Compound	Symmetry	Case	Theory	Average Mössbauer isomer shift (IS) referenced to InSb [mm/s]
Ba3Cu2Sb4	C2/m	121Sb Mössbauer spectrum	r²SCAN+rVV10	0.27
LaTaRh2Sb2	Pmn21	121Sb Mössbauer spectrum	DFT (r2SCAN)	1.88
barium tin antimonide Ba$_2$Sn$_2$Sb$_3$	C2/m, no. 12	121Sb Mössbauer spectrum	r²SCAN+rVV10	-0.64
calcium palladium antimonide Ca$_3$Pd$_2$Sb$_3$	Cmcm, no. 63	121Sb Mössbauer spectrum	DFT (r2SCAN)	1.10
lithium vanadium cobalt antimonide LiV$_3$Co$_4$Sb$_4$	I$\bar{4}$2m, no. 121	121Sb Mössbauer spectrum	DFT (r2SCAN)	2.77
lanthanum magnesium antimonide La$_3$Mg$_2$Sb$_6$	C2/m, no. 12	121Sb Mössbauer spectrum	r²SCAN+rVV10	0.17
bismuth antimonide BiSb$_{11}$	Cm, no. 8	121Sb Mössbauer spectrum	r²SCAN+rVV10	-2.61
Y$_5$Sb$_4$Te	I4/mmm, no. 139	121Sb Mössbauer spectrum	r²SCAN+rVV10	1.56
calcium magnesium palladium antimonide Ca$_2$MgPd$_4$Sb$_3$	P$\bar{4}$m2, no. 115	121Sb Mössbauer spectrum	DFT (r2SCAN)	1.67
Sb$_2$S$_3$	P2$_1$/c, no. 14	121Sb Mössbauer spectrum	r²SCAN+rVV10	-4.63
strontium copper antimonide SrCu$_6$Sb$_4$	P$\bar{6}$, no. 174	121Sb Mössbauer spectrum	DFT (r2SCAN)	-0.53
strontium copper cadmium antimonide Sr$_3$Cu$_2$Cd$_2$Sb$_4$	P$\bar{3}$m1, no. 164	121Sb Mössbauer spectrum	r²SCAN+rVV10	1.46
Sb$_3$AsS$_6$	P2$_1$/m, no. 11	121Sb Mössbauer spectrum	r²SCAN+rVV10	-6.31
Ti10CrSb5	I422	121Sb Mössbauer spectrum	DFT (r2SCAN)	2.34
Ba12Sb5P2	C2/m	121Sb Mössbauer spectrum	r²SCAN+rVV10	1.03
Sr$_6$Sb$_2$O$_{11}$	P1, no. 1	121Sb Mössbauer spectrum	DFT (r2SCAN)	7.52
potassium sodium gallium antimonide K$_6$Na$_3$GaSb$_4$	P6$_3$/mmc, no. 194	121Sb Mössbauer spectrum	r²SCAN+rVV10	0.96
zirconium titanium antimonide ZrTi$_6$Sb$_6$	P6/mmm, no. 191	121Sb Mössbauer spectrum	DFT (r2SCAN)	1.06
CoPdSb4	P2/m	121Sb Mössbauer spectrum	DFT (r2SCAN)	-0.62
cobalt nickel antimonide CoNiSb$_6$	C2/m, no. 12	121Sb Mössbauer spectrum	DFT (r2SCAN)	-1.13
barium calcium mercury antimonide BaCaHgSb$_2$	Cmc2$_1$, no. 36	121Sb Mössbauer spectrum	r²SCAN+rVV10	0.64
strontium copper antimonide SrCuSb$_2$	P4/nmm, no. 129	121Sb Mössbauer spectrum	r²SCAN+rVV10	-0.29
Ca11Sb10	I4/mmm	121Sb Mössbauer spectrum	r²SCAN+rVV10	0.28
Y6Sb3As2Se	C2/m	121Sb Mössbauer spectrum	r²SCAN+rVV10	1.56
lanthanum tin antimonide LaSnSb$_2$	P4/nmm, no. 129	121Sb Mössbauer spectrum	r²SCAN+rVV10	-0.97
LaY3Sb4	Cmmm	121Sb Mössbauer spectrum	r²SCAN+rVV10	1.35
AmSb$_3$O$_9$	Cmcm, no. 63	121Sb Mössbauer spectrum	DFT (r2SCAN)	8.37
Sb$_2$Te$_2$Se	R3m, no. 160	121Sb Mössbauer spectrum	r²SCAN+rVV10	-6.40
strontium palladium tin antimonide Sr$_2$Pd$_4$SnSb$_3$	P$\bar{4}$m2, no. 115	121Sb Mössbauer spectrum	DFT (r2SCAN)	0.91
BaSb2B4O12	C2/c	121Sb Mössbauer spectrum	DFT (r2SCAN)	8.93
Sr2MnPd3Sb4	P-4m2	121Sb Mössbauer spectrum	DFT (r2SCAN)	0.46
yttrium palladium antimonide YPd$_3$Sb$_2$	C2/m, no. 12	121Sb Mössbauer spectrum	DFT (r2SCAN)	1.95